Calculated properties

At the r2SCAN level, MgPd3Al6 intermetallic (P21/m) shows a ρλ along the worst axis of 35.7 ×10⁻¹⁶ Ω m².

According to r2SCAN, TaNi9Ga2 intermetallic (P4/mmm) has a ρλ along the worst axis of 36.9 ×10⁻¹⁶ Ω m² and a transport spin polarization Pt of 8 %.

According to r2SCAN, BaPd intermetallic (P63/mmc) has a ρλ along the worst axis of 85.8 ×10⁻¹⁶ Ω m².

According to r2SCAN, ScCoSn intermetallic (P-62m) has a ρλ along the worst axis of 67.2 ×10⁻¹⁶ Ω m².

At the r2SCAN level, MnZnGa2 intermetallic (P4/mmm) shows a ρλ along the worst axis of 15.3 ×10⁻¹⁶ Ω m².

According to r²SCAN+U, Ag7CrF12 (silver chromium fluoride) (R-3) has a ρλ along the worst axis of 115 ×10⁻¹⁶ Ω m² and a transport spin polarization Pt of 100 %.

At the r2SCAN level, Ta4CuGaC2 (tantalum copper gallium carbide) (P-6m2) shows a ρλ along the worst axis of 32.7 ×10⁻¹⁶ Ω m².

According to r2SCAN, Gd2Ag intermetallic (I4/mmm) has a ρλ along the worst axis of 30.9 ×10⁻¹⁶ Ω m² and a transport spin polarization Pt of -32 %.

At the r2SCAN level, Y2Au3In5 intermetallic (Cmc21) shows a ρλ along the worst axis of 67.5 ×10⁻¹⁶ Ω m².

At the r2SCAN level, Sr2Au6ZnSn intermetallic (C2/m) shows a ρλ along the worst axis of 36.9 ×10⁻¹⁶ Ω m².

At the r2SCAN level, Ag12Al3Sn (P4/mmm) shows a ρλ along the worst axis of 11.9 ×10⁻¹⁶ Ω m².

According to r2SCAN, Y2AlGe (yttrium aluminum germanide) (Amm2) has a ρλ along the worst axis of 147 ×10⁻¹⁶ Ω m².